Calculated properties

- Ti6SnO [P63/m], element: Sn: r2SCAN, calibrated ¹¹⁹Sn isomer shift 1.49 mm/s